First-principles data

LAK on r2SCAN geometries run on heavily doped CdTe (F-43m) with 1.56% substitution of Te by Sb ([Sb] = 2.3×10²⁰ cm⁻³), periodic array of neutral dopants, at the undoped r2SCAN+rVV10 lattice, no spin-orbit coupling (remark: not checked against measurements; its carriers are neither clearly free nor bound; the valence band edge is ill-defined) finished: average energy of the Sb p-derived valence-band level, referenced to the valence band maximum = -0.15 eV, bottom of the Sb p level in the valence band (above the valence band edge) = -0.21 eV, Sb p level top in the VB, measured from the VBM = -0.07 eV, fractional occupation of the Sb p level in the VB = 100 %, share on Sb of the Sb p level in the valence band = 29 %